* monoclinic La2NiO5 in P21, monoclinic: r²SCAN+U atomic volume 13 Å³ per atom